At the r2SCAN with HSE06 band edges level, a S substitutional on O in YAG (Y3Al5O12) (remark: an unsure finite-size correction; the host's gap may be too narrow) shows a transition level above valence band (+6/+4) of 1.03 eV, a transition level below conduction band (+6/+4) of 5.22 eV, a transition level above valence band (+4/+2) of 1.72 eV and a transition level below conduction band (+4/+2) of 4.53 eV. At the rev-vdW-DF2 level, an ordered monolayer of the thiol C12H26S (R-SH → RS* + ½ H2, R = dodecyl) on clean Cu(111) (3.64 molecules per nm², 1 per cell) (remark: without the metal adatoms that real thiolates bind) shows a number of gauche bonds in the tails of 0 per cell, a mean number of bonds to the surface of 2 per molecule and a mean bond length from the molecule's S to the surface's Cu of 2.29 Å. At the r2SCAN + Landauer transport level, the Σ9 (7 7 10)/(-1 -1 14)[1-10] asymmetric tilt grain boundary in bcc W (remark: this method missed its lab check; may not be converged) shows a specific resistance of 1.74 fΩ m², a mean electron reflection probability (incident from the (7 7 10) grain) of 59.1 %, a mean electron reflection probability (incident from the (-1 -1 14) grain) of 61.0 % and a Landauer conductance per area of 0.3442 ×10¹⁵ S/m². At the LAK on r2SCAN geometries level, an O atom (bonded to 3 Ga; 2.90 Å from the defect) at an O vacancy holding one H (charge -1; as H on metal; the missing O was bonded to 2 Ga and 2 Zn; nearest metals Ga at 1.4 Å, Ga at 1.7 Å, Ga at 2.1 Å, Ga at 3.0 Å and Ga at 3.6 Å) in a-GaZnO (Ga:Zn = 5:1) (remark: such values missed their lab check; a learned potential made the glass; metals trap two of the electrons, and in HSE06 such forms are almost never as stable as charge +1) shows a quadrupole coupling C_Q of ¹⁷O of 6.16 MHz. According to PBE0-D3(BJ)//ωB97X-D3(BJ), the gas-phase dissociative ionization e⁻ + ZrCl3(OSiH3) → ZrCl2(OSiH3)⁺ + Cl + 2 e⁻ (remark: not checked against measurements) has a thermochemical threshold energy at 0 K of 12.21 eV. According to LAK on r2SCAN geometries, an In atom (bonded to 5 O at 2.08 to 2.19 Å) in a-InGaO (In:Ga = 3:1) (defect-free, quenched sample 1) (remark: such values missed their lab check, which had only other elements; a learned potential made the glass) has a quadrupole coupling C_Q of ¹¹⁵In of -155 MHz. At the RPBE level, [1-210](20-23) STGB of hcp Hf (remark: not checked against measurements) shows a work of separation of 2.77 J/m². According to r2SCAN+rVV10, (La, V) co-doped rutile TiO2 with 1 La and 1 V on Ti sites in 8 formula units (lowest arrangement found, stress-free, space group P1) (remark: not checked against measurements; the rutile cell is partly reconstructed) has a mean bond length of Ti of 1.909 Å, a shortest bond of Ti of 1.765 Å, an effective coordination number of Ti of 5, a largest displacement of Ti from its ideal site of 0.57 Å, a mean bond length of La of 2.380 Å and a shortest bond of La of 2.313 Å. At the HSE06 (relaxed in HSE06) level, interstitial H in amorphous In-Ga oxide (In:Ga = 1:1) (mean over samples) (remark: a learned potential made the glass; not checked against measurements; the RPA puts such levels lower in energy; some of its traps are shallow in r2SCAN, and may ionise in a larger cell) shows a transition level below conduction band (+1/-1, between each charge's most stable site) of -0.66 eV. According to r2SCAN, H trapped at a vacancy of N in Ti2AlN (P63/mmc) (H next to 6 Ti) has a shortest H-Ti distance of 2.12 Å and a distance of H from the nearest ideal N site (a vacated one) of 0.00 Å. According to transition-state theory on HSE06-D3(BJ)//r2SCAN+rVV10, the reaction [C2H3O2]* + Ru(EtCp)2 → EtCp* + [C2H3O2]Ru(EtCp) (Ru(EtCp)2 = bis(ethylcyclopentadienyl)ruthenium) at a full inhibitor layer of acetic acid (bound by AcOH + OH* → C2H3O2* + H2O; 3.4 per nm²) on a-SiO2 (4.1 OH/nm²) (1.45 nm² cell, gas at 10 Pa) (remark: not checked against measurements; from a constrained structure, not a true saddle; one patch of a glass that a learned potential made; the slab has a lower form; with estimated vibrations) has a log10 of the rate constant of the reaction from the adsorbed state in s⁻¹ (250 °C) of -21.6. At the binary-encounter-Bethe (BEB) theory on Hartree-Fock orbitals with an ωB97M-V threshold level, gaseous RuBr3 (name: ruthenium tribromide) (remark: not checked against measurements; Hartree-Fock's electronic state may differ from DFT's) shows an electron-impact ionization rate coefficient (Maxwellian electrons, kT = 2 eV) of 5.3e-16 m³/s, an electron-impact ionization rate coefficient (Maxwellian electrons, kT = 3 eV) of 4.2e-15 m³/s, an electron-impact ionization rate coefficient (Maxwellian electrons, kT = 5 eV) of 2.6e-14 m³/s and an electron-impact ionization rate coefficient (Maxwellian electrons, kT = 10 eV) of 1.2e-13 m³/s. At the r2SCAN+rVV10 level, a reconstruction of the clean β-phase Si3N4 (0001) face, with 2.0 N removed per nm² and 3 Cl put in place of each (1.50 nm² cell) (remark: a rebuilt layer, which a real surface needn't reach) shows a mean Bader charge before the modification (surface Si bonded to 1 Cl of the added atoms) of 3.09 e, a mean Bader charge after the modification (surface Si bonded to 1 Cl of the added atoms) of 3.17 e, a mean length of the intact back bonds to N before the modification (surface Si bonded to 1 Cl of the added atoms) of 1.771 Å and a mean length of the intact back bonds to N after the modification (surface Si bonded to 1 Cl of the added atoms) of 1.727 Å. According to LAK on r2SCAN geometries, a Ga atom (neighbours O at 1.80, 1.85 and 1.90 Å; nearest metal Zn at 2.87 Å; 3.84 Å from the defect) with the most spin in its sphere at an O vacancy holding one H (charge 0; as H on metal; the missing O was bonded to 1 Ga and 3 Zn; nearest metals Ga at 1.6 Å, Zn at 1.8 Å, Zn at 2.2 Å, Zn at 3.7 Å and Zn at 3.8 Å) in low-density amorphous InGaZnO4 (4.75 g/cm³) (remark: not checked against measurements; a learned potential made the glass; the isotropic part lacks core polarization; this form is never the stable one in HSE06) has an isotropic ⁶⁹Ga hyperfine coupling of 1703 MHz, a principal ⁶⁹Ga hyperfine value (smallest in size) of 1636 MHz, a principal ⁶⁹Ga hyperfine value (middle in size) of 1640 MHz and a principal ⁶⁹Ga hyperfine value (largest in size) of 1833 MHz. At the PBEsol level, a random distribution of interstitial oxygen in RhAl (Pm-3m) (2.8 per 100 lattice sites) shows a density of 8.06 g/cm³ and a volume change from the perfect crystal with as many sites (uncertain by 0.5 points or more) of 2.7 %. At the r2SCAN-D4/SMD//B3LYP-D4 with no outer waters level, the aqueous conversion of [BiCl2(H2O)6]⁺ (dodecahedral, singlet) to [BiCl2(H2O)4]⁺ (pentagonal pyramidal, singlet) (balanced by liquid water) (remark: not checked against measurements) shows a standard Gibbs energy change at 25 °C of 0.7 kJ/mol.